We ran MACE-MPA-0 (machine-learned potential) on Au3PdHf2 (P4mm) and found that its elastic constant C44 is 66.69 GPa and its Poisson's ratio (Hill average) is 0.370. We ran MEAM (force field) on NiCo4Fe (P3m1) and found that its elastic constant C44 is 75.28 GPa, its Poisson's ratio (Hill average) is 0.319, its longitudinal speed of sound in a polycrystal is 6.051 km/s, its transverse speed of sound in a polycrystal is 3.119 km/s and its elastic Debye temperature is 465.2 K.